Task: estimate the PBEsol + non-self-consistent spin-orbit coupling on rescaled r²SCAN geometries result for a free-standing 1.12 nm thick (111) film of RhAl (space group Pm-3m) (13 atomic layers, both faces Al-terminated, 300 K, current along [10-1]) (remark: not checked against measurements).
Answer: Sharvin conductance per width G_Sh/W at a Fermi-level offset of -0.2 eV 8.40 G₀/nm, Sharvin conductance per width G_Sh/W at a Fermi-level offset of -0.1 eV 8.17 G₀/nm, Sharvin conductance per width G_Sh/W at a Fermi-level offset of +0.1 eV 7.64 G₀/nm and Sharvin conductance per width G_Sh/W at a Fermi-level offset of +0.2 eV 5.58 G₀/nm